Computed values

* TlNb<sub>3</sub>O<sub>6</sub> [R-3]: r²SCAN+rVV10 modulus of rigidity (G) 41 GPa, Young's modulus 107 GPa